First-principles data

[HSEsol] Al2O6ScY in No. 164: calculated band gap = 5.6 eV
[mBJ] ClFHRb in No. 46, same cell size and shape as CsHClF: calculated band gap = 8.8 eV